DFT results

A surface O atom (bonded to Si, and to Sn of the adsorbate; 0.3 Å below the adsorbate-free surface's top heavy atom) beside the adsorbed product of the step O-SnMe(NMe2)2* + O3 → O-Sn(NMe2)2(OOOMe)* (earlier: SnMe(NMe2)3 binds at O-H and loses NMe2 as HNMe2) on α-cristobalite SiO₂ (101) with silanol number αOH = 4.9 nm⁻² (single silanols) (surface coverage 0.61 nm⁻²) was studied in r2SCAN on r2SCAN+rVV10 geometries (remark: the product may have lower forms), where its ground-state Bader charge of O equals -1.47 e and its Bader charge on core-ionised O, counting the hole's positive charge equals -0.84 e.
Al at the Σ7 symmetric tilt GB with (321) boundary plane and [1̄11] rotation axis in fcc Ir (Ir substitutional site, 1.4 Å off the boundary plane, 1 solute/0.83 nm²) was studied in r²SCAN (remark: this method missed its lab check), where its ΔE_seg (bulk Ir substitutional reference, negative = exothermic segregation) equals 0.12 eV.
An N atom (in C12H29N3Ta; bonded to C and Ta, and to Hf of the surface) of the adsorbed product of the step O-H* + Ta(NtBu)(NEt2)3 → O-Ta(NtBu)(NEt2)2* + HNEt2 on hydroxylated monoclinic HfO2(-111), with 2.3 terminal OH and 2.3 bridging OH per nm² (coverage 0.76 per nm²) was studied in PBEsol ΔSCF on r2SCAN+rVV10 geometries (remark: not checked against measurements; the product may have lower forms), where its core-level N 1s binding-energy shift (relative to N bonded to C and Ta in gaseous Ta(NtBu)(NEt2)3) equals -0.14 eV.
The complex formed by Zn on the Ga site and Fe on the Ga site in β-Ga₂O₃ in C2/m (charge +1, spin 3/2, on the Ga site with 4 O at a mean 1.84 Å and the Ga site with 6 O at a mean 2.00 Å, about C1 symmetry, nucleus: Ga with 6 O at 1.91 to 2.11 Å, 3.09 Å from the atom with the most spin) was studied in PBEsol on HSE06 geometries (remark: the ground state is unsure), where its ⁶⁹Ga nuclear quadrupole coupling eQV_zz/h equals 18.8 MHz and its Voronoi spin population of the atom equals 0.004 electrons.
An H atom (of a hydroxyl; nearest O at 0.986 and 2.04 Å; its O has In at 2.14 Å (which has 5 O), In at 2.37 Å (6 O), In at 2.43 Å (5 O)) at interstitial H (charge +1; as a hydroxyl; nearest metals In at 2.5 Å, In at 2.6 Å, In at 2.8 Å, In at 2.9 Å and Ga at 3.1 Å) in In-Ga-Zn oxide (amorphous, 2:3:1 metal atomic ratio) was studied in LAK on r2SCAN geometries (remark: such values missed their lab check, which had only other elements; a learned potential made the glass), where its ²H quadrupole coupling constant C_Q equals 0.234 MHz and its EFG asymmetry parameter η equals 0.04.
2H-MoSe2 (P63/mmc) with V on 4.17% of the Mo sites (6.7×10²⁰ cm⁻³) (bulk layered crystal, periodic array of neutral dopants, at the undoped r2SCAN+rVV10 lattice, no spin-orbit coupling) was studied in TASK on r2SCAN+rVV10 geometries (remark: the same calculation in HSE06 missed its lab check), where its calculated band gap change of the undoped host at the same hole concentration in a jellium background equals 0.006 eV.
A Si atom (bonded to 1 F at 1.60 Å, 1 O at 1.64 Å and 2 Si at 2.35 Å; bonded to the added F; 0.5 Å into the Si from the Si/SiO2 interface at the channel's lower face) at a Si dangling bond (backed by two Si and one O) with added F (charge 0; 0.2 Å into the amorphous SiO2 from the Si/SiO2 interface at the channel's lower face) in a stack of HfO₂ on (001) Si with a nitrided SiO₂ IL was studied in r2SCAN ΔSCF on HSE06 geometries (remark: atoms' shifts narrowly missed their lab check; one small model of the interface; the frozen core made Si's shifts 12% too large in test molecules), where its Si 2p binding energy minus its mean over interior atoms of the silicon without the defect equals 2.11 eV.
the elementary step *WCl₅ + *AlH₃ → *AlH₃Cl + *WCl₄ on the W(110) surface was studied in RPBE//rev-vdW-DF2 (remark: close to its periodic image, so may depend on the cell's size; only an estimate, as no saddle converged), where its E_act vs. separately adsorbed reactants equals 0.17 eV.
An O atom (bonded to 2 In and 1 Ga; 2.32 Å from the defect) at interstitial H (charge -1; as H on metal; nearest metals Ga at 1.7 Å, Zn at 1.7 Å, Ga at 2.4 Å, In at 2.9 Å and In at 2.9 Å) in In-Ga-Zn oxide (amorphous, 3:2:1 metal atomic ratio) was studied in r²SCAN (remark: not checked against measurements; a learned potential made the glass; usually not the lowest form at this charge; without the cell's charged background, about 0.2 eV higher per unit of positive charge; with the core hole its sign may differ), where its O 1s BE shift (initial state only) vs. mean O BE of the defect-free film equals -0.53 eV and its O 1s binding energy shift in the initial-state approximation, relative to the same atom without the defect equals -0.25 eV.
Within BEEF-vdW on rev-vdW-DF2 geometries, an ordered monolayer of the thiol C6HF5S (R-SH → RS* + ½ H2, R = pentafluorophenyl) on bare TiN(100) (3.74 molecules per nm², 2 per cell) (remark: this kind of calculation missed its lab check; such changes were mostly too negative) is found to have a change in work function after coating (Δφ) of 2.82 eV.
Within PBEsol ΔSCF on r2SCAN geometries, an O atom (bonded to 3 Zr at 2.02 to 2.12 Å; 3.5 Å from the defect's centre; 4.2 Å into the monoclinic ZrO2(010) from the electrode's outer plane) at interstitial F (2.1 Å into the monoclinic ZrO2(010) from the electrode's outer plane) in a stack of (010)-oriented monoclinic ZrO₂ between two (001)-oriented TiN electrodes with O added at an areal density of 5.5 nm⁻² (remark: atoms' shifts narrowly missed their lab check; one small model of the interface; includes a wider rearrangement of the stack; the shift's zero is unsure by a few tenths of an eV) is found to have an O 1s BE shift (zero at the mean line of defect-free monoclinic ZrO₂(010), 3–5.5 Å from the metal) of -0.17 eV, an initial-state term of ΔEB(O 1s) relative to the mean EB at 3–5.5 Å from the metal in defect-free monoclinic ZrO₂(010) of -0.19 eV and a final-state (screening) component of the O 1s binding-energy shift with respect to the mean peak position 3–5.5 Å from the metal in monoclinic ZrO₂(010) without the defect of 0.02 eV.
Within r²SCAN, oxygen vacancy with incorporated hydrogen near the interface between amorphous HfO₂ and the amorphous InGaZnO₄ beneath it (distance from interface 1 into the amorphous InGaZnO₄: 0.8 Å) (remark: one site in one model; a nearby site is lower; a lower state of another sort isn't counted; includes a wider rearrangement of the stack; a lower structure may be missing; the passivant doesn't stay bonded at the defect; not checked against measurements) is found to have an E_bind (> 0 if bound) relative to interstitial H 5.8 Å into amorphous InGaZnO₄, EF at VBM (a-InGaZnO₄) of 0.15 eV, a binding energy versus interstitial H 5.8 Å into amorphous InGaZnO₄, positive if bound, EF at the center of the a-InGaZnO₄ band gap of 0.15 eV and a binding energy of H relative to interstitial H at 5.8 Å into the amorphous InGaZnO₄, positive for bound, EF at the a-InGaZnO₄ CBM of 0.15 eV.
Be at the Cu(111)/TiN(111) coincidence interface with N-terminated TiN (interfacial solute density of one atom per 0.66 nm², 4:3 surface cells in coincidence at 30°, TiN side strained by -2.4% and -2.4%) was studied in RPBE (remark: the same calculation in r2SCAN missed its lab check; an idealized interface, with no sites tried inside the TiN), where its free-surface minus interface segregation energy per solute atom (Rice-Wang, negative = embrittling), with the solute on the Cu fracture surface equals 1.06 eV.
Within optB88-vdW//rev-vdW-DF2, SiI₃N(CH₃)₂* → N(CH₃)₂* + SiI₃* on HfSi(210) (Si-term., b < c < a) (remark: the same calculation in rev-vdW-DF2 missed its lab check; an adsorbate has partly split; it probably has a faster way to split; only an estimate, as no saddle converged) is found to have a barrier height from the adsorbed reactant to the transition state of 0.16 eV.
Within optB88-vdW//rev-vdW-DF2, the dissociation step *Hf(NH₂)Br₄ → *HfBr₄ + *NH₂ on the (100) facet of HfN terminated by both Hf and N (remark: this method puts whole depositions too far uphill) is found to have a ΔE_rxn (species adsorbed separately) of 0.09 eV.
a free-standing (-111) film of 6 cation layers cut from monoclinic (P21/c) Hf0.5Zr0.5O2 (Hf and Zr in alternate planes, with 2 H2O taken up on each face, doped with 1 Ge for Hf per 44 Å² cell, dopants in the outermost cation layer at the face with the higher vacuum level before doping) was studied in PBEsol on r2SCAN+rVV10 geometries (remark: the same calculation in r2SCAN+rVV10 missed its lab check; includes a lasting rearrangement of the host), where its E(Ge at site) − E(Ge at mid-film), negative if favorable equals -0.544 eV per Ge.
Within r2SCAN+rVV10, ClF3 adsorbed on a free monolayer of WSe2 (coverage 0.66 per nm², intact) (remark: not checked against measurements) is found to have an adsorption energy (negative if bound) of -0.44 eV.
Within r²SCAN, an O atom (bonded to 1 In and 2 Zn; to 1 In and 3 Zn without the defect; 2.52 Å from the defect) at an O vacancy (charge +2; the missing O was bonded to 2 In and 1 Ga; nearest metals Ga at 1.8 Å, In at 2.4 Å, In at 2.6 Å, Zn at 3.2 Å and In at 3.5 Å) in In-Ga-Zn oxide (amorphous, 5:1:6 metal atomic ratio) (remark: such values missed their lab check; a learned potential made the glass; the sign means little, as η is near 1) is found to have a NQCC C_Q for ¹⁷O of 4.93 MHz and an EFG asymmetry parameter η of 0.93.
Al at an interstitial site in GaInO₄Zn in R3m (modeled as ordered, 1 x 10^20 defects per cm^3 of charge +3, ignoring phonon scattering by free carriers, mean over all directions) was studied in PBEsol (partly with r2SCAN force constants) + T-matrix and Boltzmann transport (remark: the same calculation in r2SCAN missed its lab check on dopants that give free carriers; the defect's scattering is probably a little low; the real, disordered material conducts heat much less well), where its kL (T = 200 K) equals 20.7 W m⁻¹ K⁻¹, its kL (T = 400 K) equals 10.9 W m⁻¹ K⁻¹ and its kL (T = 600 K) equals 7.62 W m⁻¹ K⁻¹.
In2O3 (Ia-3) with Bi on 6.25% of the In sites (1.9×10²¹ cm⁻³) (periodic array of neutral dopants, site beside 6 O, at the undoped r2SCAN lattice, site symmetry -3, no spin-orbit coupling) was studied in TASK on r2SCAN geometries (remark: not checked against measurements), where its calculated host bandgap before doping equals 2.665 eV.
Within r²SCAN, a Ga atom (bonded to 4 O; 2.95 Å from the defect) at an O vacancy (charge +2; the missing O was bonded to 1 Ga and 3 Zn; nearest metals Ga at 1.8 Å, Zn at 2.0 Å, Zn at 2.3 Å, Zn at 2.5 Å and Ga at 2.9 Å) in In-Ga-Zn oxide (amorphous, 1:1:4 metal atomic ratio) (remark: such values missed their lab check; a learned potential made the glass) is found to have a ⁷¹Ga quadrupole coupling C_Q (eQV_zz/h) of 22.6 MHz and an EFG asymmetry parameter η of 0.34.
an isolated neutral Os–Hg atom pair (lowest-energy spin-unrestricted solution found) was studied in scalar-relativistic r2SCAN (remark: spin-contaminated, so the true ground state's may differ), where its difference between the numbers of majority- and minority-spin electrons at 0.6 Å equals 0.00 and its difference between the numbers of majority- and minority-spin electrons at 0.7 Å equals 0.00.
a CO overlayer on the Al/Cu-terminated θ-CuAl₂(101) surface (slab cell with a surface area of 1.41 nm²) was studied in r2SCAN+rVV10//rev-vdW-DF2 (remark: not checked against measurements; the surface itself rearranges; at best metastable in rev-vdW-DF2; a forced packing, past saturation), where its mean energy of adsorption per adsorbed species at 17.1 nm⁻² (more negative = stronger binding, zero = unbound) equals -0.48 eV.
Within r²SCAN, a Zn atom (with a share of the trapped electrons; neighbours O at 1.95, 1.99 and 2.04 Å; nearest metal Zn at 2.41 Å; 1.83 Å from the defect) at an O vacancy holding one H (charge -1; as H on metal; the missing O was bonded to 4 Zn; nearest metals Zn at 1.6 Å, Zn at 1.8 Å, Zn at 1.8 Å, Zn at 2.5 Å and Zn at 3.4 Å) in amorphous Ga-Zn oxide (Ga:Zn = 1:5) (remark: not checked against measurements; a learned potential made the glass; metals trap two of the electrons, and in HSE06 such forms are almost never as stable as charge +1; without the cell's charged background, about 0.2 eV higher per unit of positive charge; with the core hole its sign may differ) is found to have a Zn 1s BE shift (initial state only) vs. mean Zn BE of the defect-free film of 0.53 eV and a Zn 1s binding energy shift in the initial-state approximation, relative to the same atom without the defect of 0.70 eV.
The etch step (*N)SiF3 + COF2(g) → *N(COF) + SiF4(g) (COF2 breaking the last Si-N back bond; once the site has reacted with 2 HF) on β-Si₃N₄(0001) (F: 6.0 nm⁻², NH: 6.0 nm⁻²) (A_cell = 1.50 nm²) was studied in r2SCAN+rVV10 (remark: not checked against measurements), where its energy change on adsorption of the intact reactant (negative if bound) equals -0.42 eV, its overall reaction energy (isolated reactants to isolated products) equals -0.87 eV, its reaction energy E_rxn (separated reactants to separated products, best of the sites sampled) equals -1.07 eV and its E(adsorbed products) − E(separated reactants) equals -1.24 eV.
Randomly placed Mo atoms on Ta sites in Ta in Im3̄m (12.0 for every 100 atomic sites of the perfect crystal) was studied in GGA-PBEsol, where its mass density equals 16.5 g/cm3 and its volume change relative to the perfect crystal with the same number of lattice sites (uncertainty at least 0.5 percentage points) equals -1.8 %.
A surface O atom (bonded to 2 Al, and to Co of the adsorbate; accepting an H bond from O; 0.1 Å below the adsorbate-free surface's top heavy atom) beside the adsorbed product of the step O-H* + CoCp2 → O-Co(C5H5)* + CpH on hydroxylated α-Al₂O₃(0001) surface with 15.3 bridging OH groups per nm² (surface coverage 0.73 nm⁻²) was studied in r2SCAN+rVV10 (remark: the program warned about the relaxation's electronic state; the product may have lower forms), where its length of the shortest oxygen–aluminum bond equals 1.77 Å, its O-Al bond length (max) equals 1.85 Å, its oxygen–cobalt bond distance to the adsorbate equals 1.90 Å and its accepted H-bond length (H···acceptor, O donor) equals 2.13 Å.
Within r²SCAN, O at an interstitial site in wurtzite GaN in P6₃mc (charge -2, C3v symmetry, local vibrational mode: the 2nd highest of 3 found about its light atoms, in a phonon gap) is found to have a fraction of the mode's kinetic energy on a nearby N atom (3rd largest contribution among 3 such atoms) of 0.02 and an angle between the c axis and the displacement of the defect O atom of 8 degrees.
Interstitial P in orthorhombic Sb2Se3 in Pnma was studied in r2SCAN+rVV10 (remark: this charge state isn't settled), where its shortest P–Se separation, defect charge -3 equals 2.32 Å.
An O atom (bonded to 4 In; 3.63 Å from the defect) at an O vacancy (charge 0; the missing O was bonded to 4 In; nearest metals In at 1.4 Å, In at 2.0 Å, In at 2.4 Å, In at 2.8 Å and Zn at 3.7 Å) in a-InZnO (In:Zn = 2:1) was studied in HSE06 on r2SCAN geometries (remark: such values missed their lab check; a learned potential made the glass), where its NQCC C_Q for ¹⁷O equals 2.34 MHz.
Within HSE, substitutional indium (In_Hf) near the interface in an amorphous HfO₂-on-In₂O₃ stack, both layers amorphous (0.4 Å from interface 1 in a-HfO₂, coordinated by 6 O) (remark: one site in one model) is found to have a total spin moment in charge state +1 of 0.00 Bohr magnetons, a nearest-neighbour distance of the In atom (In–O), q = +1 of 2.067 Å and an IAO charge of the In atom, charge state +1 of 1.25 e.
The band of the antisymmetric deformation of CH3 bonded to N (mixed with the umbrella of CH3 bonded to N; the higher in wavenumber of 2 such; 2 modes per cell) at the reacting site after the step SiMe3* → SiMe2* + Me* (earlier: SiMe3(NMe2) dissociates at its bond to NMe2) on bare Ru(0001) (1.0 nm² cell) was studied in r2SCAN+rVV10 (remark: the product may have lower forms), where its assigned motion's contribution to the vibrational band equals 75 %.